{"formula": "NaSrTeI", "sg": "R3m", "xc": "DFT (LDA)", "theoretical minimum vertical band gap [eV]": 2.300}